Calculated properties

| Formula | Symmetry | Case | Theory | Remark | Result |
|---|---|---|---|---|---|
| In5NP4 | Cm | neutral In interstitial, 30-atom cell, from the pure elements | LAK | doubtful: it includes the strain energy of another functional's geometry | formation enthalpy 1.45 eV |
| MgTaGe | - | slab cut parallel to the (001) plane, about 14 Å thick (on the ordered crystal's own axes), with Cd for the outermost Mg | DFT (r2SCAN) | - | workfunction 4.40 eV |
| trigonal CaScCu2Ga2 | No. 164 | - | DFT (PBEsol) | - | lowest optical-branch frequency at the BZ center (negative for an imaginary mode) 98.78 cm-1 |
| tetragonal ScFe4As2 | No. 136 | (100) surface, 10.4 Å film | DFT-LDA | - | workfunction 4.60 eV |
| tetragonal NbNi8 | No. 139 | (100) surface, 15.0 Å film | BEEF-vdW | - | net spin moment 0.21 μB per atom |
| orthorhombic ScAlTa2O8 | No. 65 | (100) surface, 9.7 Å film | DFT (PBEsol) | doubtful: the gap is so narrow that the bands may be crossed or inverted | calculated smallest valence-to-conduction band gap at the same k-point 0.065 eV |
| hexagonal Ti4Co3 | No. 176 | (0001) surface, 10.5 Å film | optB86b-vdW | doubtful: it includes the strain energy of another functional's geometry | surface energy σ 2.44 J m-2 |
| tetragonal Ca2AgIn5 | No. 139 | Vac_Ca^× center, 32-atom cell, from the pure elements | PET-OMAD-S (machine-learned potential) | - | formation enthalpy 2.04 eV |